Crystal  Space group  Theory  Density [g/cm³]
Zn3O(SO4)2  P21/m  DFT-r2SCAN  3.89
CsU2O4F5  Cmcm  DFT-r2SCAN  5.55